| crystal | space group | system | theory | remark | result |
|---|---|---|---|---|---|
| AlSe | - | freestanding sheet | WC | - | hole mass (harmonic mean over directions) 0.741 m_e |
| Sc$_2$InGaN$_4$ | Pmm2 | - | SCAN | doubtful | hole mass (harmonic mean over directions) 0.616 m_e |
| Ba2SrSeO6 | R-3 | on the lattice of Ba2SrWO6 | PBEsol | doubtful | hole mass (harmonic mean over directions) 3.187 m_e |
| α-Bi$_2$SeO$_5$ | - | -1.5% biaxial strain in the (100) plane | r2SCAN+D3(BJ) | - | hole mass (harmonic mean over directions) 1.804 m_e; energy relative to the unstrained cell 2.841 meV/atom; mean in-plane stress, positive in tension -1.710 GPa |
| Ca$_2$TiZrO$_6$ | P4/mcc | - | PBEsol | doubtful | hole mass (harmonic mean over directions) 0.733 m_e |
| InSc$_3$N$_4$ | C2/m | - | PBE | - | hole mass (harmonic mean over directions) 0.580 m_e |
| MnHfO$_2$Br$_2$ | Pmm2 | - | rev-vdW-DF2 | doubtful | hole mass (harmonic mean over directions) 1.691 m_e |
| ZnCdSe$_2$ | P3m1 | +3.6% biaxial strain in the (0001) plane, other dimensions held | PBE | - | hole mass (harmonic mean over directions) 0.182 m_e; energy relative to the unstrained cell 21.34 meV/atom; mean in-plane stress, positive in tension 3.425 GPa |
| NiSnNb$_2$O$_8$ | C2/m | -0.5% biaxial strain in the (001) plane | PBE | doubtful | hole mass (harmonic mean over directions) 7.180 m_e |
| TaNbO$_5$ | Pm | - | PBE | doubtful | hole mass (harmonic mean over directions) 2.114 m_e |
| HfWO5 | I4mm | - | r2SCAN | doubtful | hole mass (harmonic mean over directions) 1.570 m_e |
| AlIn$_2$Ga$_3$N$_6$ | Cm | +1% uniaxial strain along [100] | WC | - | hole mass (harmonic mean over directions) 0.322 m_e |
| In$_3$AlN$_4$ | C2/m | - | r2SCAN | - | hole mass (harmonic mean over directions) 0.844 m_e |
| W$_2$MoO$_9$ | Cmmm | +2% biaxial strain in the (010) plane, other dimensions held | PBE | doubtful: the gap is so narrow that the bands may be inverted | hole mass (harmonic mean over directions) 2.008 m_e |
| In3ScO6 | R3 | on the lattice of In3AlO6 | PBE | doubtful | hole mass (harmonic mean over directions) 1.911 m_e |
| Li2TaNbO6 | R-3 | +0.8% uniaxial strain along [1-100] | PBE | doubtful | hole mass (harmonic mean over directions) 1.880 m_e |
| matlockite PbFCl | - | - | SCAN | doubtful | hole mass (harmonic mean over directions) 1.451 m_e |
| ScGaO$_3$ | Cm | -2.4% biaxial strain in the (010) plane | r2SCAN | doubtful | hole mass (harmonic mean over directions) 1.968 m_e; energy relative to the unstrained cell 14.25 meV/atom |
| LiNbO$_3$ | C2/m | +1.6% uniaxial strain along [010], other dimensions held | LDA | doubtful | hole mass (harmonic mean over directions) 1.404 m_e |
| KLaHf$_2$O$_6$ | P4/mmm | - | PBE | doubtful | hole mass (harmonic mean over directions) 1.595 m_e |
| BiSbS3 | C2 | +3% biaxial strain in the (001) plane | optB88-vdW | - | hole mass (harmonic mean over directions) 0.732 m_e |
| LaY$_2$ScO$_6$ | P3m1 | - | WC | doubtful | hole mass (harmonic mean over directions) 1.341 m_e |
| Y6ScGaN8 | P2/m | - | r2SCAN | - | hole mass (harmonic mean over directions) 0.419 m_e |
| Mg$_4$CdO$_5$ | Immm | - | PBEsol | - | hole mass (harmonic mean over directions) 1.769 m_e; shear modulus (Hill average) 96.94 GPa; Young's modulus (Hill average) 240.7 GPa; Poisson's ratio (Hill average) 0.242; longitudinal speed of sound in a polycrystal 7.767 km/s |
| Mg4CI4 | I4/mmm | - | LDA | - | hole mass (harmonic mean over directions) 0.515 m_e |
| Li$_2$VNbO$_6$ | R3 | - | revPBE | - | hole mass (harmonic mean over directions) 2.857 m_e |
| NaCl-type NaBr | - | -3.6% biaxial strain in the (001) plane, other dimensions held | PBEsol | - | hole mass (harmonic mean over directions) 0.886 m_e; mean in-plane stress, positive in tension -2.579 GPa |
| CdMg3S3Te | P3m1 | - | LDA | - | hole mass (harmonic mean over directions) 0.418 m_e |
| LaBiAl2O6 | I-42m | -0.5% uniaxial strain along [001] | LAK | doubtful | hole mass (harmonic mean over directions) 1.409 m_e |
| Li3AsO4 | Pmn21 | +1% biaxial strain in the (001) plane | r2SCAN+D4 | doubtful | hole mass (harmonic mean over directions) 2.977 m_e |
| YBiAl2O6 | R32 | - | PBE | - | hole mass (harmonic mean over directions) 1.293 m_e |
| WMoO6 | P4cc | -1.5% biaxial strain in the (001) plane | LDA | doubtful | hole mass (harmonic mean over directions) 1.081 m_e |